DFT results

DFT (r2SCAN) run on ordered SrIrSi₂.₅Ge₀.₅ in Amm2 finished: average volume per atom = 18.6 A^3/atom
PET-OMat-S+D3(BJ) (machine-learned potential) run on Ba₂S₂Te₂Zr in I4/mmm finished: average volume per atom = 31.0 A^3/atom
PET-OMAD-S (machine-learned potential) run on InLuTe₂ in Cm finished: average volume per atom = 31.0 A^3/atom
PET-OMat-S+D3(BJ) (machine-learned potential) run on Hg₂Se₃Zn in Cm finished: average volume per atom = 27.0 A^3/atom